Calculated properties

DFT-PBEsol predicts that In<sub>2</sub>PAs (space group P-4m2) has an energy per atom referenced to the R3m atomic arrangement of -1.255 meV/atom. DFT-PBEsol predicts that Cs<sub>4</sub>SnTeS<sub>3</sub> (space group Cm) (Cm ordering, 50% unlike pairs) has an energy per atom referenced to the R3m atomic arrangement of 0.002 meV/atom. MACE-MPA-0 (machine-learned potential) gives GaB<sub>3</sub>SbAs<sub>3</sub> (space group R3m) (Cm ordering, 50% unlike pairs) an energy per atom referenced to the R3m atomic arrangement of 0.000 meV/atom. DFT-PBE gives CuPt-ordered Ga<sub>2</sub>AsSb (Pm ordering, 50% unlike pairs) an energy per atom referenced to the R3m atomic arrangement of 0.000 meV/atom. PET-MAD-S 1.6 (machine-learned potential) gives InGaN<sub>2</sub> (space group P-4m2) an energy per atom referenced to the R3m atomic arrangement of -31.96 meV/atom.